DFT results

When Ta₄InS₈ in P6₃/mmc, #194 is calculated with r2SCAN, the absorption cross section per unit volume of a small sphere in water from 400 to 700 nm is 4.4 μm²/μm³ and the absorption cross section per unit volume of a small sphere in water from 700 to 1350 nm is 9.3 μm²/μm³.